{"compound": "delafossite AgAlO2", "space_group": "R-3m, rhombohedral", "method": "PBE+D3(BJ)", "remark": "doubtful", "hole mass (harmonic mean over directions) [m_e]": 1.304}
{"compound": "Al2TeSe", "space_group": "R3m, rhombohedral", "method": "LDA+SOC", "hole mass (harmonic mean over directions) [m_e]": 0.291}
{"compound": "Ba2ZrTiO6", "space_group": "Pmm2", "system": "at 2 GPa", "method": "PBE", "remark": "doubtful", "hole mass (harmonic mean over directions) [m_e]": 1.276}
{"compound": "Sc5InN6", "space_group": "P2/m, monoclinic", "method": "optB88-vdW", "hole mass (harmonic mean over directions) [m_e]": 0.452}
{"compound": "WMo3Se8", "space_group": "Pmm2", "method": "LDA", "hole mass (harmonic mean over directions) [m_e]": 0.967}
{"compound": "Cd2Mg3Se3Te2", "space_group": "R3m, rhombohedral", "method": "TPSS", "hole mass (harmonic mean over directions) [m_e]": 0.349}
{"compound": "Sr2ZrTiO6", "space_group": "Fm-3m", "method": "r2SCAN", "remark": "doubtful", "hole mass (harmonic mean over directions) [m_e]": 1.228}
{"compound": "Hf2ZrGeO8", "space_group": "Amm2, orthorhombic", "method": "PBEsol", "remark": "doubtful", "hole mass (harmonic mean over directions) [m_e]": 1.696}
{"compound": "WMoO6", "space_group": "Pm, monoclinic", "system": "+3% isotropic strain within the (001) plane", "method": "revPBE", "remark": "doubtful", "hole mass (harmonic mean over directions) [m_e]": 1.946}
{"compound": "InAlPCl", "space_group": "R3m, rhombohedral", "method": "PBE+D3(BJ)", "remark": "doubtful", "hole mass (harmonic mean over directions) [m_e]": 0.407}
{"compound": "In2GaAlN4", "space_group": "Cm, monoclinic", "method": "revPBE", "hole mass (harmonic mean over directions) [m_e]": 0.272}
{"compound": "Ca2WMoO8", "space_group": "C2, monoclinic", "system": "uniaxially strained by -2.4% along [010]", "method": "optB88-vdW", "hole mass (harmonic mean over directions) [m_e]": 3.382}
{"compound": "zinc-blende AlAs", "space_group": "F-43m", "system": "+0.5% biaxial strain in the (001) plane", "method": "GLLB-SC", "hole mass (harmonic mean over directions) [m_e]": 0.275}
{"compound": "Sn9Ge3O16", "space_group": "C222, orthorhombic", "method": "WC", "hole mass (harmonic mean over directions) [m_e]": 1.246}
{"compound": "Na3ScF6", "space_group": "Fm-3m, cubic", "method": "SCAN", "remark": "doubtful", "hole mass (harmonic mean over directions) [m_e]": 3.572}
{"compound": "Sc3AlN4", "space_group": "R-3m, rhombohedral", "system": "uniaxially strained by -1.5% along [11-20]", "method": "LAK", "hole mass (harmonic mean over directions) [m_e]": 0.432}
{"compound": "WMo3S8", "space_group": "Imm2", "system": "+3.6% shear strain between [100] and [001]", "method": "PBE+D3(BJ)", "hole mass (harmonic mean over directions) [m_e]": 0.706, "energy relative to the unstrained cell [meV/atom]": 6.387, "shear stress [GPa]": 3.275}
{"compound": "Cs2ClBr", "space_group": "P4/mmm", "method": "r2SCAN", "hole mass (harmonic mean over directions) [m_e]": 1.177}
{"compound": "SnC7", "space_group": "P-43m, cubic", "method": "GFN1-xTB (tight binding)", "hole mass (harmonic mean over directions) [m_e]": 0.567, "shear modulus (Hill average) [GPa]": 184.3, "Young's modulus (Hill average) [GPa]": 471.7, "elastic constant C11 [GPa]": 530.2, "elastic constant C12 [GPa]": 269.9}
{"compound": "Li2TaNbS6", "space_group": "R3, rhombohedral", "method": "PBEsol", "hole mass (harmonic mean over directions) [m_e]": 0.527}
{"compound": "Cd5SeTe4", "space_group": "R3m, rhombohedral", "system": "-2.4% isotropic strain within the (0001) plane", "method": "PBEsol", "remark": "doubtful: the gap is so narrow that the bands may be inverted", "hole mass (harmonic mean over directions) [m_e]": 0.112}
{"compound": "ScIn3O6", "space_group": "R3, rhombohedral", "system": "+2% strain along [11-20], no Poisson relaxation", "method": "LDA", "remark": "doubtful", "hole mass (harmonic mean over directions) [m_e]": 1.924, "energy relative to the unstrained cell [meV/atom]": 4.198}
{"compound": "K4Cl3Br", "space_group": "R-3m, rhombohedral", "method": "PBEsol", "hole mass (harmonic mean over directions) [m_e]": 2.104, "shear modulus (Hill average) [GPa]": 9.49, "Young's modulus (Hill average) [GPa]": 24.12, "elastic constant C11 [GPa]": 29.53, "elastic constant C12 [GPa]": 9.71}
{"compound": "ferroelectric LiTaO3", "space_group": "R3c", "method": "r2SCAN", "remark": "doubtful", "hole mass (harmonic mean over directions) [m_e]": 1.863}